Simulation summary

At the PET-OMat-S+D3(BJ) (machine-learned potential) level, trigonal magnesium phosphide in P-3m1, No. 164 shows a lowest optical-branch frequency at the BZ center (negative for an imaginary mode) of 169.6 cm^-1.
According to PBE+D3(BJ), trigonal GeSSe in P3m1, No. 156 (+1% strain along [1-100], no Poisson relaxation) has a lowest optical-branch frequency at the BZ center (negative for an imaginary mode) of 146.6 cm^-1.
At the MACE-MPA-0 (machine-learned potential) level, HfZr3Ru2N6 in P-3m1 shows a lowest optical-branch frequency at the BZ center (negative for an imaginary mode) of 45.66 cm^-1.
According to PET-OMAD-S (machine-learned potential), ZrV2N3 in I4/mmm has a lowest optical-branch frequency at the BZ center (negative for an imaginary mode) of 76.85 cm^-1.